In2TeSe (Cm), sheet, 2 layers / vdW-DF-cx (remark: doubtful) / electron affinity: 4.21 eV
ordered In0.25Ga0.25Al0.5Sb (Cm), (010) slab, slab thickness = 4.4 Å / revPBE+D3 / electron affinity: 3.38 eV